Simulation summary

## amorphous SiO₂ with a surface OH density of 4.1 nm⁻², band of the bend of OH bonded to Si (the 2nd highest in wavenumber of 3 such; one mode per cell) at the reacting site before the step O-H* + SiMe3(OMe) → O-SiMe2(OMe)* + CH4, 1.5 nm² supercell
r2SCAN+rVV10 results
remark: not checked against measurements; one small patch, and a learned potential made the glass
IR intensity per cell with the field normal to the surface: 9.0 km/mol